Computed values

Sr₂Pd₃ZnAl₂Ga₂ (space group I2₁2₁2₁) by GGA-PBEsol => formation energy from the elements -0.62 eV atom⁻¹
La2Fe2GeSi (space group P4mm), neutral Ge-on-Si antisite, 24-atom cell by GGA-PBEsol => DOS near E_F (about ±0.4 eV) 0.933 states/eV per atom